Calculated properties

Q: What does RPBE ΔSCF on r2SCAN+rVV10 geometries give for a surface Ir atom (bonded to 9 Ir, and to O of the adsorbate; 1.2 Å below the adsorbate-free surface's top heavy atom) beside intact adsorbed tBuOH on Ir(111), with a quarter layer of O in fcc hollows (2×2) (coverage 0.98 per nm²) (remark: its lab check passed, but had no case like this)?
A: The core-level Ir 4f7/2 binding energy (from the Fermi level, calibrated to one measured line) is 60.42 eV and the core-level Ir 4f7/2 binding-energy shift (relative to the substrate's own line) is -0.39 eV.